At the r2SCAN ΔSCF on r2SCAN+rVV10 geometries level, a C atom (in C4F2; bonded to 2 C, and to Ta of the surface) of reacted hexafluorobutadiene (split into C4F2 (on N and Ta) and 4 × F (on Ta)) on bare cubic TaN(100), distorted (coverage 0.65 per nm²) (remark: its lab check passed, but had no case like this; the thin slab distorts; the surface is metastable, as it has a lower form; the slab is probably too thin, so it may be 0.4 eV off; other products may be lower) shows a C 1s binding energy (referenced to the Fermi level, calibrated to one measured line) of 283.15 eV. According to DD-PBE0, N on O's site in amorphous In-Ga-Zn oxide (In:Ga:Zn = 3:2:1) (at an O site originally bonded to In at 2.08 Å, In at 2.13 Å, In at 2.27 Å, Fermi level at the conduction band minimum, against ½N2 and ½O2) (remark: a learned potential made the glass; not checked against measurements, and a related check on crystals missed; a single hole may be bound too weakly; one site in one model) has a formation energy in charge state 0 of 4.58 eV. According to ωB97M-V//ωB97X-D3(BJ), the gas-phase ion-pair formation e⁻ + ZrF4(PMe3) → ZrF4⁻ + PMe3⁺ + e⁻ (remark: not checked against measurements) has a reaction threshold energy from thermochemistry at 0 K of 8.07 eV. At the r2SCAN-D4//PBE0-D3(BJ) level, the gas-phase reaction SiH2(NHtBu)2 → SiH2(NH2)(NHtBu) + Me2C=CH2 (remark: not checked against measurements) shows a ΔH_298K for the reaction of 62.0 kJ mol⁻¹. According to r2SCAN, an unsupported 1.75-nm-thick nanosheet with (0001) faces, made of MoP [No. 187] (11 atomic layers thick, Mo-terminated top and bottom, top side covered with 5.5 ordered N adatoms per nm², current in the [1$\bar{1}$00] direction at 300 K) (remark: not checked against measurements) has a ballistic conductance per unit width at E − E$_{F}$ = -0.2 eV of 11.5 G₀/nm, a ballistic conductance per unit width at E − E$_{F}$ = -0.1 eV of 10.7 G₀/nm, a ballistic conductance per unit width at E − E$_{F}$ = +0.1 eV of 9.95 G₀/nm and a ballistic conductance per unit width at E − E$_{F}$ = +0.2 eV of 10.1 G₀/nm. According to rev-vdW-DF2//r2SCAN+rVV10, the etch step *Ga + *OH + HBr(g) → *Ga-Br + H2O(g) (HBr turning OH into H2O) on (10$\bar{1}$0) surface of GaN with one OH bonded to each outermost gallium atom and one H to each outermost nitrogen atom (0.99 nm² surface cell) (remark: not checked against measurements; a higher saddle may lie on the way; the saddle covers only a later part of the step; the saddle covers only part of the step) has an E$_{a}$,rev (from adsorbed products) of 0.65 eV. At the transition-state theory on ωB97M-V//r2SCAN+rVV10 level, the reaction Ru(chd)(CO)3 → Ru(chd)(CO)2* + CO (Ru(chd)(CO)3 = tricarbonyl(1,3-cyclohexadiene)ruthenium) at a full inhibitor layer of (dimethylamino)trimethylsilane (bound by SiMe3(NMe2) + H* → SiC3H9* + C2H7N; 2.8 per nm²), less one molecule per cell, on amorphous SiO2 with 4.1 OH per nm² (1.45 nm² cell, gas at 10 Pa) (remark: not checked against measurements; a product has no bond to the surface, and might desorb; one patch of a glass that a learned potential made; the slab has a lower form; with estimated vibrations) shows a log10 k$_{r}$ (reverse reaction, k$_{r}$ in s⁻¹) at 250 °C of 10.6, an Arrhenius activation energy for desorption of the gaseous product at 250 °C of 0.20 eV and a log10 k$_{des}$ (k$_{des}$ in s⁻¹) for the gaseous product at 250 °C of 11.5. At the ωB97M-V/SMD//B3LYP-D4 level, the first intermediate in the aqueous cleavage of the Sn-O bond of Sn(OH)3-OSi(OH)3 (a cluster model of a silicate of Sn) by H3PO4 (3 further explicit waters, etchant at 1 mol/L, a path on which the metal first binds the new group; at this point: with the bond whole and a new group other than water on the metal) shows a Sn-O Wiberg bond order (bond to the leaving group) of 0.56, a charge of the central Sn in Knizia's intrinsic atomic orbital scheme of 1.99 e and a leaving O atom charge (IAO) of -1.04 e. According to r2SCAN + T-matrix and Boltzmann transport, Br on O's site in α-Al2O3 [R-3c] (charge +1, no free-carrier scattering, 1e20 defects/cm³) (remark: this method missed its lab check on dopants that give free carriers; the defect's scattering is probably a little low) has a κ$_{L}$ (⊥ c, 300 K) of 28.4 W/(m K) and a c-axis lattice thermal conductivity κ$_{L}$ at 300 K of 29.4 W/(m K). At the B2GP-PLYP-D3(BJ)//ωB97X-D3(BJ) level, the electron-impact fragmentation of SiF$_{2}$ClBr gas into the cation SiFClBr⁺ and the atomic anion F⁻ (remark: not checked against measurements) shows a reaction threshold energy from thermochemistry at 0 K of 11.26 eV. According to HISS, a pair made of a N vacancy and Si on the N site in beta-Si$_{3}$N$_{4}$ [No. 176] (N sites: CN = 3 to Si, d$_{avg}$ = 1.73 Å, and CN = 3 to Si, d$_{avg}$ = 1.74 Å, M = 1 μB (q = +1), 0 μB (q = 0), metastable at q = 0) (remark: from an extrapolated curve; such barriers missed their lab check, and real ones can be far lower) has a classical h⁺ capture barrier (CCD curve crossing, q$_{initial}$ = 0) of 0.71 eV. At the BEEF-vdW on rescaled rev-vdW-DF2 geometries level, a single Mg_Si defect 0.4 Å beneath the Si-terminated TaSi$_{2}$(10$\bar{1}$2) surface (remark: the same calculation in rev-vdW-DF2 missed its lab check on pure metals) shows a Mg_Si defect formation energy with chemical potentials from solid Mg and solid Si of 0.49 eV and a solute segregation energy (zero at the corresponding site 4.2 Å deep, negative where this site is more stable) of -1.11 eV. At the HISS level, O interstitial in amorphous InGaZnO$_{4}$ (cooling rate 270 K/ps) (site whose q = 0 relaxed structure is a peroxide, cation distances 1.94 Å (Zn) and 1.98 Å (Zn) for one O, 1.93 Å (Zn) and 2.15 Å (In) for the other) (remark: a learned potential made the glass; not checked against measurements, and a related check on crystals missed; a single hole may be bound too weakly; one site in one model) shows a correlation energy U of 0.08 eV. At the PBE0-D3(BJ) on r2SCAN+rVV10 geometries level, one NH3 molecule in hydrogenated amorphous silicon carbide (SiC:H) with 42% H (modelled as Si40C44H60) (at one cell's bottleneck, centred 1.63 Å from the nearest atom of the undisturbed glass, closest contact H to H 1.65 Å) (remark: not checked against measurements; the glass is a bond-switching model; a lower path may be missing) shows an E$_{TS}$ − E$_{gas}$ for permeation (TS: highest point of the easiest path through the glass, gas: free-gas reference state) of 0.71 eV and a bottleneck energy of the easiest diffusion path through the glass, relative to the most stable site of 1.06 eV. According to r2SCAN+rVV10, HfO$_{2}$, orthorhombic, space group Pbcn (No. 60) (film constrained in plane to the (001) net of the polar phase, biaxially strained by +1%, in its own energetically favored orientation) (remark: not checked against measurements) has a ΔE relative to the polar Pca2_1 film of 103.7 meV per formula unit. According to rev-vdW-DF2, an adatom of P on free-standing monolayer h-BN (remark: the conduction band edge is a weakly bound state; such values missed their lab check) has a donor ionization energy (+/0) of 4.14 eV and a (0/-) charge transition level below the CBM of 1.38 eV.